DFT results

When the etch step (*N)2SiF2 + ClF3(g) → (*N)SiF3 + *N(ClF2) (ClF3 breaking the Si-N back bond; once the site has reacted with 1 HF) on amorphous Si3N4 with 4.3 × 10¹⁴ F/cm² and 4.3 × 10¹⁴ NH/cm² (Si center, neighbors before reaction F (1.58 Å), F (1.58 Å), N (1.72 Å) and N (1.74 Å), scission of the 1.72 Å bond, 1.16 nm² cell) is calculated with transition-state theory on rev-vdW-DF2//r²SCAN+rVV10 (remark: r2SCAN+rVV10 missed its lab check on barriers; a lower path may exist; its edge-sharing tetrahedra may be unusually reactive; one patch of a glass that a learned potential made; one site of one small amorphous model; the surface is metastable, as it has a lower form), the log10 of the rate of crossing the barrier in s⁻¹ (from the gas at 1 Torr, per free site, 25 °C) is -0.2, the log10 of the rate of crossing the barrier in s⁻¹ (from the gas at 1 Torr, per free site, 250 °C) is 0.9, the log10 of the rate of crossing the barrier in s⁻¹ (from the gas at 1 Torr, per free site, 600 °C) is 1.8, the log10 of the rate constant of crossing the barrier in s⁻¹ (from the adsorbed state, 25 °C) is 1.1, the log10 of the rate constant of crossing the barrier in s⁻¹ (from the adsorbed state, 250 °C) is 6.5 and the log10 of the rate constant of crossing the barrier in s⁻¹ (from the adsorbed state, 600 °C) is 9.4.